First-principles data

bare W(110) versus amorphous SiO2 with 4.1 OH per nm², initial uptake of triethylaluminium with no inhibitor, precursor at 10 Pa
functional: transition-state theory on r²SCAN+rVV10 (no better than guessing on published processes)
remark: this method missed its lab check on sticking probabilities; first steps on ideal surfaces, not a film's selectivity; one patch of a glass that a learned potential made; the slab has a lower form; this approach missed its lab check on selectivity; uptake on W(110) may be too high
log10 of the ratio of the uptake rate on W(110) to that on SiO$_{2}$ at 150 °C: 0.0
log10 of the ratio of the uptake rate on W(110) to that on SiO$_{2}$ at 250 °C: 0.0
log10 of the ratio of the uptake rate on W(110) to that on SiO$_{2}$ at 350 °C: 0.0